Computed values

According to PBEsol+DMFT, LaNi2P2 (space group #139) (+2% biaxial (001) strain at constant perpendicular cell length) has a largest lasting moment of a d shell in the paramagnet of 0.039 μB, a largest instantaneous moment of a d shell of 0.987 μB and a mass enhancement of the quasiparticles of 1.192.
According to PET-OMAD-S (machine-learned potential), YPd2Al3 (space group #191) has an elastic constant C44 of 65.80 GPa, a Poisson's ratio (Hill average) of 0.258, a longitudinal speed of sound in a polycrystal of 5.653 km/s, a transverse speed of sound in a polycrystal of 3.229 km/s and an elastic Debye temperature of 413.9 K.